First-principles data

crystal & symmetry & case & theory & remark & isotropic ¹⁹F hyperfine coupling constant [MHz] & anisotropic hf coupling A$_{aniso}$ of ¹⁹F (A∥ = A$_{iso}$ + 2A_aniso) [MHz] \\
\hline
4H-SiC & P63mc & N on C's site next to interstitial F, 4H polytype, charge +1, spin 1/2, on the quasi-cubic site of C, about Cs symmetry, nucleus: F with 2 Si at 1.63 to 2.00 Å, part of the defect, 1.95 Å from the atom with the most spin & DFT-HSE06 & this charge is never the stable one; in a test radical the isotropic part was over 25% off the all-electron value & 538 & 165 \\